{"formula": "amorphous indium gallium zinc oxide with an atomic ratio of In:Ga:Zn = 5:1:3", "case": "10 non-hydroxyl O atoms (those within 4 Å of the defect) at interstitial H (charge -1; as a hydroxyl; nearest metals Zn at 2.4 Å, In at 2.6 Å, In at 2.7 Å, In at 2.7 Å and In at 2.8 Å)", "xc": "r²SCAN", "remark": "not checked against measurements; a learned potential made the glass; it may ionize in a larger cell; metals trap two of the electrons, and in HSE06 such forms are almost never as stable as charge +1; without the cell's charged background, about 0.2 eV higher per unit of positive charge", "mean initial-state O 1s binding-energy shift (relative to the same atoms without the defect) [eV]": -0.02}
{"formula": "SiBCN glass (H atomic fraction 8%, model stoichiometry Si28B24N54C8H10)", "case": "reaction Si-C + HF → Si-F + H-C of one molecule with one Si-C bond, at one 1.77 Å bond picked for a low product, with the attacked Si bonded to 2 N and 1 C, and the leaving C to 1 B and 2 Si at angles of 110° and 117° to the bond", "xc": "PBE0-D3(BJ) on r2SCAN+rVV10 geometries", "remark": "the same calculation in r2SCAN+rVV10 missed its lab check on reaction energies; the glass is a bond-switching model; other bonds change too; this glass's gap and easiest reactions may be those of defects; the molecule splits at another bond first; the attacked bond doesn't fully break", "reaction energy (from the free gas and the empty glass, negative if favourable) [eV]": -3.47}
{"formula": "amorphous In-Ga oxide (In:Ga = 1:2)", "case": "H atom (neighbours Ga at 1.63 Å (which has 4 O), Ga at 1.84 Å (5 O); nearest O at 2.43 and 2.49 Å) at an O vacancy holding one H (charge -1; as H on metal; the missing O was bonded to 2 In and 2 Ga; nearest metals Ga at 1.9 Å, Ga at 2.4 Å, In at 2.5 Å, In at 2.6 Å and In at 2.7 Å)", "xc": "r²SCAN", "remark": "such values missed their lab check, which had only other elements; a learned potential made the glass; metals trap two of the electrons, and in HSE06 such forms are almost never as stable as charge +1", "quadrupole coupling C_Q of ²H [MHz]": 0.082, "field-gradient asymmetry η": 0.10}
{"formula": "interstitial O in a stack of amorphous HfO2 between Ti3AlC(001) electrodes", "case": "9.1 Å from the electrode's outer plane at interface 1, in the amorphous HfO2, 7.2×10¹³ per cm²", "xc": "LAK", "remark": "one site in one model", "charge state at the electrode's Fermi level [e]": -2, "number of Bader electrons that the electrode gains from the defect": -0.28, "Bader charge of the O atom [e]": -1.30}
{"formula": "diffusion of subsurface H toward the Rh(111) surface", "case": "the most weakly bound atom of an adsorbed layer of 14.2 H atoms/nm² (8 per cell), with the others left on the surface, from its most stable site up to 2.15 Å deep to that on the surface, no tunneling", "xc": "RPBE + harmonic transition-state theory on rescaled rev-vdW-DF2 geometries and vibrations", "remark": "not checked against measurements", "log10 of the rate constant in s⁻¹ (200 °C)": 10.7, "log10 of the rate constant in s⁻¹ (300 °C)": 11.1, "log10 of the rate constant in s⁻¹ (400 °C)": 11.3}
{"formula": "dissociation of adsorbed CHCCCH into 2 adsorbed CHC on Si-terminated IrSi(011) (lattice parameters b < a < c)", "xc": "optB88-vdW//rev-vdW-DF2", "remark": "not checked against measurements", "reaction energy (each species adsorbed separately) [eV]": 0.72}
{"formula": "oxygen vacancy near the a-Al2O3/a-InGaZnO4 interface", "case": "4.2 Å into the amorphous Al2O3 from interface 2, at a site bonded to 3 Al", "xc": "TASK", "remark": "one site in one model; not converged with the cell's size; a lower structure may be missing; the same calculation in HSE06 missed its lab check", "effective correlation energy U (charge +1) [eV]": -1.96}
{"formula": "bare m-HfO2(-111) surface", "case": "ordered monolayer of the phosphonic acid C8H19O3P (R-PO(OH)2 → RPO3H* + H*, R = octyl, H* on a surface anion)", "xc": "rev-vdW-DF2", "remark": "this kind of calculation missed its lab check; at one density or more, a proton has passed between the heads, so the equation gives their average form; at one density or more, protons moved, so the layer isn't quite the equation's product", "packing density with the lowest energy per molecule (out of 2.29 and 4.58) [molecules/nm²]": 2.29}
{"formula": "Al(CH3)2BrCl + TaBr4 → Ta(CH3)Br4 + Al(CH3)BrCl reaction with all species adsorbed on Al-terminated Al3Ta(110)", "xc": "harmonic transition-state theory on rev-vdW-DF2", "remark": "this method missed its lab check on barriers; only an estimate, as no saddle converged", "log10 of the forward rate constant in s⁻¹ (200 °C, per site at unit coverages)": -7.6, "log10 of the forward rate constant in s⁻¹ (300 °C, per site at unit coverages)": -4.2, "log10 of the forward rate constant in s⁻¹ (400 °C, per site at unit coverages)": -1.7, "log10 of the backward rate constant in s⁻¹ (300 °C, per site at unit coverages)": 0.9}
{"formula": "the reaction MoO* → Mo* + O* on Si-terminated Mo3Si(110)", "xc": "harmonic transition-state theory on r2SCAN+rVV10//rev-vdW-DF2", "remark": "the same calculation in rev-vdW-DF2 missed its lab check on barriers; the saddle has no imaginary mode on a rigid slab", "log10 of the forward rate constant in s⁻¹ (200 °C)": 2.8, "log10 of the forward rate constant in s⁻¹ (300 °C)": 4.5, "log10 of the forward rate constant in s⁻¹ (400 °C)": 5.8, "log10 of the backward rate constant in s⁻¹ (300 °C, per site at unit coverages)": 10.2}
{"formula": "reaction NbH3Cp2(g) + 4 SiH2Cl2(g) → NbSi2(s) + 2 SiCl2(g) + 5 C2H2(g) + 7/2 H2(g) + 4 HCl(g)", "xc": "r2SCAN+rVV10//rev-vdW-DF2", "remark": "this method missed its lab check, putting depositions too far uphill", "electronic reaction energy [eV]": 17.30, "reaction free energy with each gas at 1 bar (200 °C) [eV]": 9.93, "reaction free energy with each gas at 1 bar (300 °C) [eV]": 8.55, "reaction free energy with each gas at 1 bar (400 °C) [eV]": 7.16}
{"formula": "gas-phase ion-pair formation e⁻ + GeH2(OMe)2 → GeH2(OMe)⁻ + OCH3⁺ (rearranged) + e⁻", "xc": "r2SCAN-D4//ωB97X-D3(BJ)", "remark": "not checked against measurements", "thermochemical threshold energy at 0 K [eV]": 9.28}
{"formula": "the reaction MoO(NH)Cl* → MoO(NH)* + Cl* on Mo/N-terminated β-Mo2N(001)", "xc": "rev-vdW-DF2", "remark": "the program warned about an electronic state", "Mo-Cl distance in the transition state (breaking bond) [Å]": 2.73, "magnitude of the transition state's imaginary frequency (rigid slab) [cm-1]": 79, "net Bader charge on the adsorbate in the transition state [e]": -1.24, "zero-point correction to the forward barrier [eV]": -0.02}
{"formula": "the gas-phase ion-pair formation e⁻ + Si(iPr)F3 → Si(iPr)F2⁺ + F⁻ + e⁻", "xc": "ωB97M-V//ωB97X-D3(BJ)", "remark": "not checked against measurements", "thermochemical threshold energy at 0 K [eV]": 10.97}
{"formula": "wurtzite AlN with Zn on 8.33% of the cation sites and Ti on 8.33% of the cation sites", "case": "(0001) film at -3% biaxial strain, one quasi-random Al40Zn4Ti4N48 cell", "xc": "PBEsol", "remark": "the same calculation in HSE06 missed its lab check", "computed band gap (counting any defect levels) [eV]": 1.74}
{"formula": "5-ML WSe2 with AbA/BcB/AbA/CaC/AbA interlayer registry", "case": "sites lettered from the bottom, anions in capitals", "xc": "HSE06-D3(BJ) on r2SCAN+rVV10 geometries", "remark": "not checked against measurements", "electrostatic potential step (vacuum above minus below) [mV]": 1.6, "out-of-plane 2D polarization (positive upward) [pC/m]": 0.014}
{"formula": "free pair of neutral yttrium and rhenium atoms", "case": "lowest electronic state found", "xc": "scalar-relativistic r2SCAN", "highest occupied orbital energy (0.8 Å apart) [eV]": -4.45, "highest occupied orbital energy (0.9 Å apart) [eV]": -5.57, "highest occupied orbital energy (1 Å apart) [eV]": -5.77, "highest occupied orbital energy (1.1 Å apart) [eV]": -5.42, "highest occupied orbital energy (1.2 Å apart) [eV]": -5.20, "highest occupied orbital energy (1.3 Å apart) [eV]": -4.63}
{"formula": "AlEt3 adsorbed on amorphous Al2O3 with 7.2 OH per nm²", "case": "coverage 0.90 per nm², intact", "xc": "r2SCAN+rVV10", "remark": "one small patch, and a learned potential made the glass; the surface is metastable, as it has a lower form", "deformation energy of the surface [eV]": 0.30, "deformation energy of the adsorbate [eV]": 0.46, "interaction energy of the deformed adsorbate and surface [eV]": -2.78, "nonlocal dispersion term of the adsorption energy [eV]": -0.54}
{"formula": "gaseous In(EtCp)Me2⁻", "case": "doublet, rearranged, anion of: (ethylcyclopentadienyl)dimethylindium", "xc": "ωB97X-D3(BJ)", "shortest In-C distance [Å]": 2.195}
{"formula": "beta-silicon nitride", "case": "Nb atom occupying a Si lattice site (NbSi), charge +1, no free-carrier scattering, averaged over directions", "xc": "r2SCAN + T-matrix and Boltzmann transport", "remark": "this method missed its lab check on dopants that give free carriers; the defect's scattering is probably a little low; may not be converged in the phonon mesh; this method makes the pure crystal's conductivity far too high", "lattice thermal conductivity at 300 K (1e17 defects/cm³) [W/(m K)]": 204, "lattice thermal conductivity at 300 K (1e18 defects/cm³) [W/(m K)]": 197, "lattice thermal conductivity at 300 K (1e19 defects/cm³) [W/(m K)]": 156, "lattice thermal conductivity at 300 K (1e20 defects/cm³) [W/(m K)]": 76.5}
{"formula": "the reaction CoI2* → CoI* + I* on Co(0001)", "xc": "rev-vdW-DF2", "remark": "this method puts whole depositions too far uphill", "reaction energy (each species adsorbed separately) [eV]": 0.04}
{"formula": "HfF4 (amorphous)", "case": "reaction HfCl2* + F* + SiCl4(g) → HfCl3* + SiFCl3(g) at a top Hf atom (originally bonded to 6 F), 1.39 nm² cell", "xc": "HSE06-D3(BJ)//r2SCAN+rVV10", "remark": "not checked against measurements; a state may be metastable; one site of one small amorphous model", "reaction energy of the ligand's uptake [eV]": -0.12}
{"formula": "gaseous C6F14", "case": "name: perfluorohexane", "xc": "binary-encounter-Bethe (BEB) theory on Hartree-Fock orbitals with an ωB97M-V threshold", "remark": "its ionization threshold is unsure", "peak total electron-impact ionization cross section [Å²]": 19.9}
{"formula": "C2H6 on Ir(111) bearing a (2×2) quarter layer of O at fcc sites", "case": "coverage 0.98 per nm², intact", "xc": "r2SCAN+rVV10", "deformation energy of the surface [eV]": 0.01, "deformation energy of the adsorbate [eV]": 0.05, "interaction energy of the deformed adsorbate and surface [eV]": -0.53, "nonlocal dispersion term of the adsorption energy [eV]": -0.27}
{"formula": "polar o-phase of Hf0.5Zr0.5O2 (Pca2₁)", "case": "(011) film at +2% biaxial strain, one quasi-random Hf16Zr16O64 cell, single domain, axis 1 the long one and 3 along the polarization as counted from fluorite", "xc": "PBEsol", "remark": "not checked against measurements", "piezoelectric constant e33 [C/m²]": -1.66, "piezoelectric constant e31 [C/m²]": -2.74, "piezoelectric constant e32 [C/m²]": -1.97, "piezoelectric constant e15 [C/m²]": -0.52, "piezoelectric constant e24 [C/m²]": 0.65}
{"formula": "gaseous i-C3F7I", "case": "name: heptafluoro-2-iodopropane", "xc": "ωB97M-V//ωB97X-D3(BJ)", "remark": "not checked against measurements", "vertical electron affinity [eV]": 0.22, "adiabatic electron affinity [eV]": 1.78, "anion vertical detachment energy [eV]": 3.25}
{"formula": "reaction Al(Me-amd)(CH3)* → Al(CH3)* + Me-amd* on Ni(111)", "case": "Me-amd: N,N'-dimethylacetamidinate", "xc": "harmonic transition-state theory on rev-vdW-DF2", "remark": "this method missed its lab check on barriers", "log10 of the forward rate constant in s⁻¹ (200 °C)": 8.3, "log10 of the forward rate constant in s⁻¹ (300 °C)": 9.2, "log10 of the forward rate constant in s⁻¹ (400 °C)": 9.9, "log10 of the backward rate constant in s⁻¹ (300 °C, per site at unit coverages)": 9.6}
{"formula": "the gas-phase reaction SiH2Br2 + HF → SiH2FBr + HBr", "xc": "transition-state theory on r2SCAN-D4//PBE0-D3(BJ)", "remark": "not checked against measurements; the barrier from the reactants' complex may be much higher", "log10 of the rate per molecule in s⁻¹ under 100 Pa of the co-reactant (200 °C)": -6.5, "log10 of the rate per molecule in s⁻¹ under 100 Pa of the co-reactant (300 °C)": -4.8, "log10 of the rate per molecule in s⁻¹ under 100 Pa of the co-reactant (400 °C)": -3.6}
{"formula": "the gas-phase dissociative ionization e⁻ + BHEt2 → BEt2 + H⁺ + 2 e⁻", "xc": "r2SCAN-D4//ωB97X-D3(BJ)", "remark": "not checked against measurements", "thermochemical threshold energy at 0 K [eV]": 17.80}
{"formula": "gas-phase dissociation IrCp(NMe3)⁺ (rearranged) → IrCp⁺ + NMe3", "xc": "ωB97M-V//ωB97X-D3(BJ)", "remark": "not checked against measurements", "dissociation energy at 0 K [eV]": 2.90}
{"formula": "reactant complex (RC) of the protolysis IrF6(g) + HI(g) → IrF5I(g) + HF(g)", "case": "quartet", "xc": "ωB97X-D3(BJ)", "entropy at 298 K and 1 bar relative to the separated reactants [J/(mol K)]": -102.5, "F-I distance (shorter additional bond between the two reactants) [Å]": 2.45, "F-I Mayer bond order (shorter additional bond between the two reactants)": 0.29, "F-I distance (longer additional bond between the two reactants) [Å]": 2.61, "F-I Mayer bond order (longer additional bond between the two reactants)": 0.16, "total Hirshfeld charge on the first reactant's atoms [e]": -0.52}
{"formula": "reaction H2CN⁺(g, rearranged) → HCN(g) + H⁺(g)", "case": "parent molecule: methaniminyl radical", "xc": "ωB97M-V//ωB97X-D3(BJ)", "remark": "not checked against measurements", "dissociation energy at 0 K [eV]": 7.20}